DFT results

With ωB97X-D3(BJ) (ωB97X-V for some structures), we obtain for the gas-phase oxidative addition Ru(cymene) + HCl → RuH(cymene)Cl (cymene: p-cymene) a S(products) − S(reactants) at 298 K and 1 bar of -160.1 J/(mol K) and a ZPE correction to ΔH<sub>rxn</sub> of 13.6 kJ/mol.
With ωB97X-D3(BJ), we obtain for the gas-phase reaction Si(CH3)3(NHSi(CH3)3) + Si(OH)(OSiH3)3 → Si(OH)(CH3)3 + Si(CH3)3(NHSi(OSiH3)3) (second reactant: a molecular model of a lone silanol; surface modeled: silica) a S(products) − S(reactants) at 298 K and 1 bar of -14.0 J/(mol K) and a ZPE correction to ΔH<sub>rxn</sub> of 0.2 kJ/mol.
With ωB97X-D3(BJ), we obtain for the gas-phase abstraction In(CH3)3 + H → In(CH2)(CH3)2 + H2 a S(products) − S(reactants) at 298 K and 1 bar of 21.6 J/(mol K) and a ZPE correction to ΔH<sub>rxn</sub> of -7.0 kJ/mol.
With ωB97X-D3(BJ), we obtain for the gas-phase reaction MoO2Br2 + SiH(NH2)3 → MoH(O)(OSi(NH2)3)Br2 (second reactant: a molecular model of a hydride on nitride; surface modeled: silicon nitride) (remark: the new group bends back onto the metal, which a surface may not allow) a S(products) − S(reactants) at 298 K and 1 bar of -186.2 J/(mol K) and a ZPE correction to ΔH<sub>rxn</sub> of 7.8 kJ/mol.
Calculations on the gas-phase silylation TaF5 + SiH2Cl2 → Ta(SiHCl2)F4 + HF with ωB97X-D3(BJ) yield a S(products) − S(reactants) at 298 K and 1 bar of 2.2 J/(mol K) and a ZPE correction to ΔH<sub>rxn</sub> of -1.9 kJ/mol.
With ωB97X-D3(BJ), we obtain for the gas-phase reaction Ti(N(CH3)2)4 + cyclo[NHSiH2NHSiH2] → Ti(cyclo[NSiH2NHSiH2])(N(CH3)2)3 + HN(CH3)2 (second reactant: a molecular model of a silazane ring of two Si; surface modeled: silicon nitride) (remark: a structure keeps a stray imaginary mode) a S(products) − S(reactants) at 298 K and 1 bar of 3.6 J/(mol K) and a ZPE correction to ΔH<sub>rxn</sub> of 5.0 kJ/mol.
Calculations on the gas-phase protolysis Rh(CH2CHCH2)3 + CH3OH → Rh(CH2CHCH2)2(CH3O) + CH3CHCH2 with ωB97X-D3(BJ) yield a S(products) − S(reactants) at 298 K and 1 bar of 28.5 J/(mol K) and a ZPE correction to ΔH<sub>rxn</sub> of -5.1 kJ/mol.
With ωB97X-D3(BJ), we obtain for the gas-phase ligand exchange Al(CH3)3 + BH3 → AlH(CH3)2 + BH2CH3 a S(products) − S(reactants) at 298 K and 1 bar of 23.4 J/(mol K) and a ZPE correction to ΔH<sub>rxn</sub> of 2.1 kJ/mol.
Calculations on the gas-phase reaction of Ir(CH<sub>2</sub>CHCH<sub>2</sub>)(CO)<sub>3</sub> with SiH<sub>2</sub>Cl<sub>2</sub> giving the oxidative-addition product Ir(CH<sub>2</sub>CHCH<sub>2</sub>)(SiH<sub>2</sub>Cl)Cl(CO)<sub>3</sub> with ωB97X-D3(BJ) yield a S(products) − S(reactants) at 298 K and 1 bar of -161.7 J/(mol K) and a ZPE correction to ΔH<sub>rxn</sub> of 2.8 kJ/mol.
Calculations on the gas-phase protolysis Al(CH3)2Cl + HI → Al(CH3)2I + HCl with ωB97X-D3(BJ) yield a S(products) − S(reactants) at 298 K and 1 bar of -1.2 J/(mol K) and a ZPE correction to ΔH<sub>rxn</sub> of 2.3 kJ/mol.
With ωB97X-D3(BJ), we obtain for the gas-phase silylation Ti(N(CH3)2)3Cp + SiH4 → Ti(N(CH3)2)3(SiH3) + CpH a S(products) − S(reactants) at 298 K and 1 bar of 48.3 J/(mol K) and a ZPE correction to ΔH<sub>rxn</sub> of 1.9 kJ/mol.
With ωB97X-D3(BJ), we obtain for the gas-phase reaction HN(CH3)2 + cyclo[OSiH2OSiH2OSiH2OSiH2] → CH3N(CH3)SiH2OSiH2OSiH2OSiH2OH (second reactant: a molecular model of a siloxane ring of four Si; surface modeled: silica) a S(products) − S(reactants) at 298 K and 1 bar of -154.0 J/(mol K) and a ZPE correction to ΔH<sub>rxn</sub> of 1.6 kJ/mol.